Computed values

wurtzite aluminum nitride, germanium–magnesium complex (Ge_Al–Mg_Al), most stable configuration of each charge state / DFT-HSE06 (remark: its two charges lie on unlike sites or axes; not checked against measurements) / transition level above valence band (+1/0): 0.23 eV / pressure coefficient of the transition level's height above the valence band (+1/0): -5 meV/GPa / pressure coefficient of the transition level's depth below the conduction band (+1/0): 48 meV/GPa
β-silicon nitride (P6_3/m), carbon–carbon complex (C_Si–C_Si), total magnetization (μB): 1 for q = +1, 0 for q = 0, metastable minimum for q = 0 / DFT-r2SCAN (remark: the pair isn't bound at some charges; this method missed its lab check) / transition level above valence band (+1/0): 0.78 eV / transition level below conduction band (+1/0): 4.20 eV
HfSiO4 (I41/amd), interstitial Pt / DFT-HSE06 (remark: a lower state may be missing; spin-orbit coupling matters here, and is left out; less sure for a partly filled d or f shell; a charge may not be stable; the host's gap may be too narrow; this method missed its lab check) / transition level above valence band (+1/0): 3.04 eV / transition level below conduction band (+1/0): 4.20 eV
4H-silicon carbide (P6_3mc), complex of vanadium substituting for silicon and a carbon vacancy, C_h plus Si_h, net spin 0 μB at charge -1, 1 μB at charge -2, metastable at charge -2 / HISS (remark: this method missed its lab check) / transition level above valence band (-1/-2): 2.93 eV / transition level below conduction band (-1/-2): 0.75 eV
wurtzite gallium(III) nitride, arsenic–lithium complex (As_N–Li_Ga), most stable configuration of each charge state / DFT-HSE06 (remark: its two charges lie on unlike sites or axes; not checked against measurements) / transition level above valence band (0/-1): 1.40 eV / pressure coefficient of the transition level's height above the valence band (0/-1): 26 meV/GPa / pressure coefficient of the transition level's depth below the conduction band (0/-1): 12 meV/GPa
additional tantalum atom in the amorphous Si2N2O matrix, ensemble mean over amorphous models, lowest-energy site in each / PBEsol on r²SCAN geometries (remark: not checked against measurements; a learned potential made the glass; the guest binds to a flaw of the glass in some cells; this method may prefer other sites) / transition level above valence band (+3/+2): 0.08 eV / transition level above valence band (+2/+1): 0.52 eV / transition level above valence band (+1/0): 1.67 eV
YAG (yttrium aluminum garnet) (Ia-3d), selenium substituting for oxygen (Se_O) / G0W0@r²SCAN + r²SCAN relaxation energies (remark: a charge may not be stable; the host's gap may be too narrow; not converged with the cell's size; not checked against measurements) / transition level above valence band (+2/+1): 2.62 eV / transition level above valence band (+1/0): 2.56 eV
alpha-quartz silicon dioxide, tin–oxygen complex (Sn_Si–O_i), most stable configuration of each charge state / DFT-HSE06 (remark: not checked against measurements) / transition level above valence band (+2/+1): 0.62 eV / pressure coefficient of the transition level's height above the valence band (+2/+1): 21 meV/GPa / pressure coefficient of the transition level's depth below the conduction band (+2/+1): 84 meV/GPa